First-principles data

With PBEsol ΔSCF on r²SCAN+rVV10 geometries, we obtain for a C atom (in C4H14N3Sn; bonded to 3 H and N; one of 4 alike) of the adsorbed product of the step O-Sn(NMe2)3* + NH3 → O-Sn(NH2)(NMe2)2* + HNMe2 (earlier: Sn(NMe2)4 binds at O-H and loses NMe2 as HNMe2) on α-cristobalite SiO₂(101) slab with single (Q3) silanols at a coverage of 4.9 nm⁻² (coverage = 0.61/nm2) (remark: not checked against measurements; the product may have lower forms) a core-level C 1s binding-energy shift (relative to C bonded to 3 H and N in gaseous Sn(NMe2)4) of 0.35 eV. With r²SCAN ΔSCF on r²SCAN+rVV10 geometries, we obtain for a C atom (in C9H24HfN3O3; bonded to 2 H, N and C; one of 2 alike) of the adsorbed product of the step O-Hf(NEtMe)3* + O3 → O-Hf(NEtMe)2(NMeCHMe-OOOH)* (earlier: Hf(NEtMe)4 binds at O-H and loses NEtMe as HNEtMe) on hydroxylated monoclinic HfO₂(1̄11) surface (2.3 terminal OH/nm², 2.3 bridging OH/nm²) (coverage = 0.76/nm2) (remark: not checked against measurements; the product may have lower forms) a core-level C 1s binding-energy shift (relative to C bonded to 2 H, N and C in gaseous Hf(NEtMe)4) of -0.09 eV, an initial-state part of the C 1s shift (relative to C bonded to 2 H, N and C in gaseous Hf(NEtMe)4) of 0.74 eV and a final-state (screening) part of the C 1s shift (relative to C bonded to 2 H, N and C in gaseous Hf(NEtMe)4) of -0.83 eV. With r²SCAN ΔSCF on r²SCAN+rVV10 geometries, we obtain for a C atom (in CH3; bonded to 3 H, and to 3 Rh of the surface; one of 2 alike) of reacted InMe3 (split into CH3In (on Rh) and 2 × CH3 (on Rh)) on clean Rh(111) (coverage = 1.01/nm2) (remark: not checked against measurements; other products may be lower) a core-level C 1s binding-energy shift (relative to C bonded to 3 H and In in gaseous InMe3, after adding the adsorbate-free surface's work function) of -0.13 eV, an initial-state part of the C 1s shift (relative to C bonded to 3 H and In in gaseous InMe3, after adding the adsorbate-free surface's work function) of 2.78 eV and a final-state (screening) part of the C 1s shift (relative to C bonded to 3 H and In in gaseous InMe3, after adding the adsorbate-free surface's work function) of -2.91 eV. With HSE06 ΔSCF on r²SCAN+rVV10 geometries, we obtain for a C atom (in C6H16HfN2; bonded to 2 H, N and C; C-N 1.45 Å, C-C 1.53 Å) of the adsorbed product of the step O-H* + O-Hf(NEtMe)3* → (O)2Hf(NEtMe)2* + HNEtMe (earlier: Hf(NEtMe)4 binds at O-H and loses NEtMe as HNEtMe) on hydroxylated α-Al2O3(0001), with 15.3 bridging OH per nm² (coverage 0.73 per nm²) (remark: not checked against measurements; the product may have lower forms) a core-level C 1s binding-energy shift (relative to C bonded to 2 H, N and C in gaseous Hf(NEtMe)4) of -0.83 eV. With r²SCAN ΔSCF on r²SCAN+rVV10 geometries, we obtain for a C atom (in CH3; bonded to 3 H, and to Si of the surface) of reacted AlMeCl2 (split into AlCl2 (on Si) and CH3 (on Si)) on bare Si(100), with buckled dimers (p(2×2)) (coverage 0.85 per nm²) (remark: not checked against measurements; other products may be lower) a core-level C 1s binding-energy shift (relative to C bonded to 3 H and Al in gaseous AlMeCl2) of -1.52 eV, an initial-state part of the C 1s shift (relative to C bonded to 3 H and Al in gaseous AlMeCl2) of 0.46 eV and a final-state (screening) part of the C 1s shift (relative to C bonded to 3 H and Al in gaseous AlMeCl2) of -1.98 eV. Calculations on a C atom (bonded to 3 H and N; one of 4 alike) of intact adsorbed SiMe2(NMe2)2 on bare, unpassivated (110) NiAl (coverage = 1.08/nm2) with RPBE ΔSCF on r²SCAN+rVV10 geometries (remark: not checked against measurements; the hole is probably overscreened in this small cell) yield a core-level C 1s binding-energy shift (relative to C bonded to 3 H and N in gaseous SiMe2(NMe2)2, after adding the adsorbate-free surface's work function) of -0.21 eV. Calculations on a C atom (bonded to 3 H and C; one of 3 alike) of intact adsorbed GaEt3 on bare, unpassivated (100) TiN (coverage = 0.86/nm2) with RPBE ΔSCF on r²SCAN+rVV10 geometries (remark: not checked against measurements; the hole is probably overscreened in this small cell) yield a core-level C 1s binding-energy shift (relative to C bonded to 3 H and C in gaseous GaEt3, after adding the adsorbate-free surface's work function) of -1.97 eV. With PBEsol ΔSCF on HSE06 geometries, we obtain for a C atom (bonded to 3 Si at 1.88 Å; 0.0 Å from the defect's centre; 0.4 Å into the amorphous SiO2 from the interface at the Si face (0001) of 4H-SiC) at a C dangling bond (backed by three Si, a C adatom on the hollow site) (charge -1; 0.4 Å into the amorphous SiO2 from the interface at the Si face (0001) of 4H-SiC) in a stack of model 3 of the polar SiO₂/4H-SiC interfaces (remark: atoms' shifts narrowly missed their lab check; one small model of the interface; includes this model's interface dipole) a core-level C 1s binding-energy shift (relative to the mean line inside the 4H-SiC without the defect) of -1.80 eV, an initial-state part of the C 1s shift (relative to the mean line inside the 4H-SiC without the defect) of -1.20 eV and a final-state (screening) part of the C 1s shift (relative to the mean line inside the 4H-SiC without the defect) of -0.60 eV. With RPBE ΔSCF on r²SCAN+rVV10 geometries, we obtain for a C atom (bonded to 3 C and Ru; one of 3 alike) of intact adsorbed (2,4-dimethylpentadienyl)(ethylcyclopentadienyl)ruthenium on clean Ru(0001) (coverage = 0.99/nm2) (remark: not checked against measurements; partly dissociated, with a bond stretched by over 18%) a core-level C 1s binding-energy shift (relative to C bonded to 3 C and Ru in gaseous Ru(EtCp)(dmpd), 1.43, 1.43, 1.50 and 2.15 Å from its heavy neighbours, after adding the adsorbate-free surface's work function) of -0.46 eV. With PBEsol ΔSCF on r²SCAN+rVV10 geometries, we obtain for a C atom (bonded to 3 H and Si; one of 3 alike) of intact adsorbed SiHMe3 on clean Cu(111) (coverage = 1.14/nm2) (remark: not checked against measurements; the hole is probably overscreened in this small cell) a core-level C 1s binding-energy shift (relative to C bonded to 3 H and Si in gaseous SiHMe3, after adding the adsorbate-free surface's work function) of -0.51 eV. With PBEsol ΔSCF on r²SCAN+rVV10 geometries, we obtain for a C atom (in C3H9OSi; bonded to 3 H and Si; one of 3 alike) of reacted SiMe3(OMe) (split into C3H9OSi (on Al and Ru) and CH3 (on Al and Ru)) on bare RuAl(110) (coverage 1.00 per nm²) (remark: not checked against measurements; other products may be lower; the hole is probably overscreened in this small cell) a core-level C 1s binding-energy shift (relative to C bonded to 3 H and Si in gaseous SiMe3(OMe), after adding the adsorbate-free surface's work function) of -0.85 eV. Calculations on a C atom (bonded to H and 2 C, and to Mo of the surface) of intact adsorbed (benzene)(1,3-cyclohexadiene)ruthenium on Mo(110)-(2×1) with 0.5 ML of O in threefold hollow sites (coverage = 0.89/nm2) with RPBE ΔSCF on r²SCAN+rVV10 geometries (remark: not checked against measurements; partly dissociated, with a bond stretched by over 18%; at best metastable, as a reacted form is lower) yield a core-level C 1s binding-energy shift (relative to C bonded to H, 2 C and Ru in gaseous Ru(C6H6)(chd), 1.41, 1.42 and 2.24 Å from its heavy neighbours, after adding the adsorbate-free surface's work function) of -1.34 eV. Calculations on a C atom (bonded to H and 2 C, and to Ir of the surface; one of 2 alike) of intact adsorbed pyrrole on bare Ir(111) (coverage 0.98 per nm²) with RPBE ΔSCF on r²SCAN+rVV10 geometries (remark: not checked against measurements) yield a core-level C 1s binding-energy shift (relative to C bonded to H and 2 C in gaseous pyrrole, after adding the adsorbate-free surface's work function) of 0.11 eV. With PBEsol ΔSCF on r²SCAN+rVV10 geometries, we obtain for a C atom (in C3H9Si; bonded to 3 H and Si; one of 3 alike) of the adsorbed product of the step SiMe3(NMe2) → SiMe3* + NMe2* on bare MgO(100) (coverage 0.71 per nm²) (remark: not checked against measurements; the product may have lower forms) a core-level C 1s binding-energy shift (relative to C bonded to 3 H and Si in gaseous SiMe3(NMe2)) of -1.29 eV. With PBEsol ΔSCF on r²SCAN geometries, we obtain for N on C's site in C (Fd-3m) (charge -1, atom: C with 1 N at 1.44 Å and 3 C at 1.52 to 1.56 Å, 1.4 Å from the defect) (remark: such values missed their lab check) a core-level C 1s binding-energy shift (relative to the perfect crystal) of 0.03 eV. Calculations on a C atom (in C6H18N3Sn; bonded to 3 H and N; one of 6 alike) of the adsorbed product of the step O-H* + Sn(NMe2)4 → O-Sn(NMe2)3* + HNMe2 on ZnO(0001) (wurtzite, hydroxylated, 5.6 bridging OH/nm²) (coverage = 0.92/nm2) with r²SCAN ΔSCF on r²SCAN+rVV10 geometries (remark: not checked against measurements; the slab has an unscreened polarization field; the product may have lower forms) yield a core-level C 1s binding-energy shift (relative to C bonded to 3 H and N in gaseous Sn(NMe2)4) of -2.01 eV, an initial-state part of the C 1s shift (relative to C bonded to 3 H and N in gaseous Sn(NMe2)4) of -1.15 eV and a final-state (screening) part of the C 1s shift (relative to C bonded to 3 H and N in gaseous Sn(NMe2)4) of -0.86 eV.